Crystal; Symmetry; Case; Method; Remark; Result; lab value
HfVN2; P-6m2; -; PET-OMat-S (machine-learned potential); -; energy of formation -1.23 eV per atom; -
rhombohedral ZrSi4C5; R3m; in the unit cell of GeSi4C5; HSE; -; calculated band gap 1.22 eV; -
trigonal NiMnCo; P3m1; -; GGA-PBE; doubtful; "density of states within about 0.2 eV of the Fermi level 1.679 states/eV per atom; mean Fermi velocity 2.528 10⁵ m/s"; -
MoPtS4; P-6m2; -; rev-vdW-DF2; -; energy of formation -0.43 eV per atom; -
WTaS4; -; ultrathin sheet; GGA-PBE; -; "lattice constant a 3.273 Å; lattice constant b 5.681 Å; mean distance to the nearest neighbour 2.436 Å; height between the outermost atoms 3.136 Å; shortest distance from Ta to its first shell of neighbours 2.457 Å; longest distance from Ta to its first shell of neighbours 2.479 Å"; -
Pb2ZrNbO6; Fm-3m; -; SevenNet-0 (machine-learned potential); -; volume 14.4 Å³ per atom; -
WCrO6; Cmm2; -; GGA-PBE; -; energy of formation -1.80 eV per atom; -
tetragonal MoTiIn2O6; P4/mmm; -; AM05; -; volume 12.1 Å³ per atom; -
tetragonal CdSnS2; P4/mmm; -; r²SCAN; -; lowest optical phonon at the zone centre (negative if imaginary) 40.74 cm⁻¹; -
triclinic VNb2ScB4; P1; P1 site ordering, fraction of unlike pairs = 59%; vdW-DF-cx; -; density of states within about 0.4 eV of the Fermi level 0.431 states/eV per atom; -
trirutile zinc tantalate; -; -; GGA-PBE; -; mean electron mass 0.95 electron masses; -
hexagonal tungsten disilicide; P6222; -1% equibiaxial strain in (11-20); r2SCAN+rVV10; -; "energy relative to the unstrained cell 4.860 meV/atom; mean in-plane stress, positive in tension -5.953 GPa"; -
tetragonal CSi9; I-4m2; -; GGA-PBE; -; "shear modulus (Hill average) 66.37 GPa; Young's modulus (Hill average) 162.7 GPa; elastic constant C11 186.9 GPa; elastic constant C12 44.08 GPa; elastic constant C13 63.87 GPa; elastic constant C33 171.8 GPa"; -
rhombohedral Sr4GeSeTe4; R3m; -; MACE-MPA-0 (machine-learned potential); without LO-TO splitting; top optical phonon 162 cm⁻¹; -
gold; -; -; EAM (force field); -; "shear modulus (Hill average) 26.63 GPa; Young's modulus (Hill average) 75.88 GPa; elastic constant C11 183.4 GPa; elastic constant C12 159.2 GPa; elastic constant C44 44.78 GPa"; shear modulus 27.8 GPa (298 K), Young's modulus 80 GPa (fcc, 293 K), C11 186 GPa (fcc), C12 164.5 GPa (single crystal), C44 42 GPa (cubic, single crystal, 296.5 K)
HfSnS2Se2; Cm; +2.4% biaxial strain in the (001) plane; GGA-PBEsol; -; "lattice constant a 13.12 Å; lattice constant b 7.659 Å; lattice constant c 7.318 Å; density 5.710 g/cm³; mean distance to the nearest neighbour 2.588 Å; shortest distance from S to its first shell of neighbours 2.485 Å"; -
orthorhombic Ti3HfO8; Immm; -; HSE; -; calculated smallest direct gap 3.542 eV; -
Cu6SbAsSe8; Amm2; +0.75% biaxial strain in the (001) plane; optB88-vdW; -; volume 23.6 Å³ per atom; -
orthorhombic CuInO; Aem2; uniaxial strain ε = -1.5% along [100]; GGA-PBEsol; -; "density of states within about 0.4 eV of the Fermi level 0.185 states/eV per atom; energy relative to the unstrained cell 0.125 meV/atom"; -
tetragonal Ni3Pt4Mn; P4mm; -; GGA-PBEsol; -; energy of formation -0.12 eV per atom; -
Li3N; P6/mmm; +1% biaxial strain in the (0001) plane, other dimensions held; PET-OMAD-S+D3(BJ) (machine-learned potential); -; lowest optical phonon at the zone centre (negative if imaginary) -64.03 cm⁻¹; -
Al4As3Sb; Amm2; -; mBJ; -; hole mass (harmonic mean over directions) 0.281 m_e; -
orthorhombic Ru2Si; Pnma; -; GGA-PBEsol; -; "density 9.906 g/cm³; mean distance to the nearest neighbour 2.438 Å; lattice constant a 5.235 Å; lattice constant b 3.994 Å; lattice constant c 7.383 Å; mean distance from the Ru site to its 13 nearest neighbours 2.689 Å"; density 9.75 g/cm³ (orthorhombic)
α-PbO2-type magnesium hydride; -; -2% equibiaxial strain in (001); vdW-DF-cx; -; "hole mass (harmonic mean over directions) 1.465 m_e; energy relative to the unstrained cell 2.563 meV/atom; mean in-plane stress, positive in tension -2.090 GPa"; -